Simulation summary

YAl2Si2 (P-3m1), (11-20) surface, 8.4 Å film
functional: SevenNet-0 (machine-learned potential)
surface energy γ: 0.89 J/m^2

Zn5S3Se2 (R3m), (11-20) surface, 3.9 Å film
functional: DFT (PBEsol)
surface energy γ: 0.36 J/m^2

As1 In3 N1 P1 (P3m1, no. 156), (11-20) face, 8.0 Å thick film
functional: MACE-MPA-0 (machine-learned potential)
surface energy γ: 0.34 J/m^2

tungsten titanium iridium oxide (WTiIr2O8) (Immm, no. 71), (0 0 1) face, 9.8 Å thick film
functional: DFT (PBE)
surface energy γ: 0.80 J/m^2

bct elemental tin (I4/mmm, no. 139), (1 1 0) face, 10.0 Å thick film
functional: PET-MAD-S 1.6 (machine-learned potential)
surface energy γ: 0.33 J/m^2
measured: Sn (phase not stated): mean surface energy = 0.685 J/m² (at high temperature, zero creep)

lithium metahafnate (C2/m, no. 12), (1 0 0) face, 9.3 Å thick film
functional: rVV10
remark: doubtful: it includes the strain energy of another functional's geometry
surface energy γ: 0.81 J/m^2

ferroelectric orthorhombic zirconium(IV) oxide, (1 0 0) face, 7.9 Å thick film
functional: DFT (PBEsol)
remark: doubtful: a label or description may not fit the structure that was computed
surface energy γ: 1.37 J/m^2
measured: ZrO2 (monoclinic, P21/c): mean surface energy = 3.4 J/m² (surface enthalpy, anhydrous surface, averaged over facets, calorimetry on nanoparticles)

AuAg (R-3m), (11-20) surface, 5.8 Å film
functional: DFT (PBE)
surface energy γ: 0.91 J/m^2

intermetallic PtAu (P-6m2, no. 187), (11-20) face, 6.9 Å thick film
functional: EAM (force field)
surface energy γ: 0.81 J/m^2

Pt4GeSi (C2/m), (010) surface, 4.0 Å film
functional: PET-OMAD-S (machine-learned potential)
surface energy γ: 1.67 J/m^2

Al5 As3 P2 (R3m, no. 160), (11-20) face, 4.0 Å thick film
functional: DFT (r2SCAN)
surface energy γ: 0.72 J/m^2

C40 chromium disilicide, (0001) face, 6.3 Å thick film
functional: DFT (PBEsol)
remark: doubtful
surface energy γ: 2.18 J/m^2

intermetallic Fe2CoNi2 (I4/mmm, no. 139), (1 1 0) face, 3.5 Å thick film
functional: DFT (PBEsol)
surface energy γ: 2.74 J/m^2

barium cadmium arsenide (Ba2CdAs2) (Cmc21, no. 36), (1 0 0) face, 9.1 Å thick film
functional: PET-OMat-S+D3(BJ) (machine-learned potential)
surface energy γ: 0.83 J/m^2

hafnium titanium silicide (HfTiSi4) (Amm2, no. 38), (0 1 0) face, 3.6 Å thick film
functional: DFT (PBE)
surface energy γ: 1.94 J/m^2

GeSi3C3Sn (P3m1), (11-20) surface, 8.3 Å film
functional: DFT-LDA
surface energy γ: 1.07 J/m^2

intermetallic RuCoNiAl (F-43m, no. 216), (1 1 0) face, 4.1 Å thick film
functional: DFT (PBEsol)
surface energy γ: 2.25 J/m^2

scandium indium nitride (ScInN2) (Cmmm, no. 65), (0 1 0) face, 4.6 Å thick film
functional: DFT (PBE)
surface energy γ: 0.89 J/m^2

Al1 Ga1 P1 Sb1 (P3m1, no. 156), (11-20) face, 8.2 Å thick film
functional: DFT (PBE)
surface energy γ: 0.38 J/m^2

2H-gallium(III) antimonide, (11-20) face, 8.6 Å thick film
functional: DFT (PBEsol)
surface energy γ: 0.49 J/m^2

D024 TiNi3, (0001) face, 10.4 Å thick film
functional: DFT (PBE)
surface energy γ: 2.12 J/m^2

scandium indium nitride (Sc4InN5) (C2/m, no. 12), (1 0 0) face, 9.2 Å thick film
functional: PET-MAD-S 1.6+D3(BJ) (machine-learned potential)
surface energy γ: 3.89 J/m^2

scandium orthotantalate (I41md, no. 109), (1 1 0) face, 4.8 Å thick film
functional: DFT (PBE)
remark: doubtful: it includes the strain energy of another functional's geometry
surface energy γ: 0.89 J/m^2

CuPt-ordered InGaSb2, (11-20) face, 6.8 Å thick film
functional: DFT (PBE)
surface energy γ: 0.39 J/m^2

strontium difluoride (Pnma, no. 62), (0 1 0) face, 7.5 Å thick film
functional: DFT (PBEsol)
surface energy γ: 0.58 J/m^2
measured: SrF2 (fluorite, Fm-3m): surface energy = 0.356 J/m² (controlled cleavage)

indium aluminum arsenide (In2AlAs3) (I-4m2, no. 119), (1 0 0) face, 8.4 Å thick film
functional: optB88-vdW
remark: doubtful: it includes the strain energy of another functional's geometry
surface energy γ: 0.68 J/m^2

Ga2Al3P2As3 (Cm), (010) surface, 5.9 Å film
functional: PET-OMat-S (machine-learned potential)
surface energy γ: 0.75 J/m^2

rhombohedral diindium trioxide, (0001) face, 7.3 Å thick film
functional: DFT (PBEsol)
surface energy γ: 1.14 J/m^2

Al1 B2 N2 P1 (Imm2, no. 44), (1 0 0) face, 5.3 Å thick film
functional: PBE+D3
remark: doubtful: it includes the strain energy of another functional's geometry
surface energy γ: 0.86 J/m^2

Sn2SSe (R-3m), (11-20) surface, 8.3 Å film
functional: DFT (PBE)
remark: doubtful: it includes the strain energy of another functional's geometry
surface energy γ: 0.11 J/m^2

orthorhombic tridymite (SiO2) (C2221), (110) surface, 13.0 Å film
functional: SevenNet-0+D3(BJ) (machine-learned potential)
surface energy γ: 1.70 J/m^2
measured: SiO2 (phase not stated): mean surface energy = 0.2577 J/m² (powder, filler surface in air, sum of dispersion and polar components, gravimetric wetting measurement)

rutile TiO2 (P42/mnm), (001) surface, 4.5 Å film
functional: PET-OMAD-S (machine-learned potential)
surface energy γ: 2.06 J/m^2
measured: TiO2 (rutile, P42/mnm): mean surface energy = 2.2 J/m² (anhydrous surface)